Simulation summary

| formula | symmetry | system | functional | frequency ω at which the normalized cumulative κL reaches 50% [1/cm] | frequency ω at which the normalized cumulative κL reaches 90% [1/cm] |
|---|---|---|---|---|---|
| tetragonal CaTaWO6 | P4_2nm | at 600 K | r2SCAN+U | 61 | 209 |
| SrSO4 | P6422 | at 300 K | r2SCAN | 50 | 130 |
| calcite-type CrBO3 | - | at 300 K | r2SCAN+U | 148 | 299 |
| rhombohedral NaBa3NbO6 | R-3c | at 300 K | r2SCAN | 44 | 137 |
| orthorhombic La3CoO6 | Cmc2_1 | at 300 K | r2SCAN+U | 44 | 138 |
| Ga2GeS | I-42d | at 600 K | r2SCAN | 47 | 116 |
| hexagonal PtSn | - | at 300 K | r2SCAN | 41 | 100 |
| monoclinic Cs2Li2ThTe4 | C2/m | at 300 K | r2SCAN+rVV10 | 31 | 73 |
| matlockite-type CaHBr | - | at 600 K | r2SCAN+rVV10 | 63 | 176 |
| trigonal ScWMoO6 | P-31c | at 300 K | r2SCAN+U | 59 | 154 |
| HoVO4 | I41/amd | at 600 K | r2SCAN | 66 | 282 |
| monoclinic Mg2NiTa2O8 | C2/c | at 600 K | r2SCAN+U | 59 | 331 |